First-principles data

With PBE, we obtain for trigonal ordered ZnSe₀.₅Te₀.₅ [P3m1] (+3% uniaxial strain along [0001]) an average transverse strain of -0.619 %.
Calculations on tetragonal Fe₇Co₄Ni₃ [P4/mmm] (-2% uniaxial strain along [001]) with PBE yield an average transverse strain of 1.014 %.
With r²SCAN, we obtain for tetragonal GeScSbSe₂Te₂ [I4̄m2] (-1.2% uniaxial strain along [001]) an average transverse strain of 0.102 %.
With PBEsol, we obtain for trigonal Zr₃Mn₈Si [P3m1] (-2.4% uniaxial strain along [0001]) an average transverse strain of 0.829 %.
Calculations on rhombohedral silver bismuth selenide (+1.2% uniaxial strain along [11-20]) with PBEsol yield an average transverse strain of -0.459 %.
With PBEsol, we obtain for hexagonal ordered Na₀.₅Li₀.₅S [P6₃/mmc] (-0.8% uniaxial strain along [1-100]) an average transverse strain of 0.238 %.
With PBEsol, we obtain for ZrAgGe [I4/mmm] (-0.5% uniaxial strain along [110]) an average transverse strain of 0.088 %.
Calculations on trigonal Ga₃Al₃N₅P [P3m1] (+0.5% uniaxial strain along [1-100]) with PBE yield an average transverse strain of -0.116 %.